DFT results

SevenNet-l3i5 (machine-learned potential) predicts that TaVS$_5$ (space group I4mm) (at a pressure of 1 GPa) has a volume of 31.2 Å³ per atom.
BLYP gives WB2 (space group P6/mmm) (on the lattice of MgB2) a density of states within about 0.2 eV of the Fermi level of 0.576 states/eV per atom.